crystal  method  remark  energy of the substitutional S above the most stable state of S there [eV]  energy of the S interstitial or interstitialcy above the most stable state of S there [eV]
S diffusion in bulk bcc Mo  r2SCAN  this method missed its lab check  0.00  2.59